Computed values

At the r2SCAN+rVV10 level, (TeCl3)(AsF6) (P21/c) shows an electrons per atom (filled shells, As 4s) of 0.6, a band centre from the valence band top (filled shells, As 4s) of -9.52 eV, an electrons per atom (filled shells, As 4p) of 0.9, a band centre from the valence band top (filled shells, As 4p) of -5.74 eV, an electrons per atom (filled shells, Te 5s) of 1.8 and a band centre from the valence band top (filled shells, Te 5s) of -9.95 eV.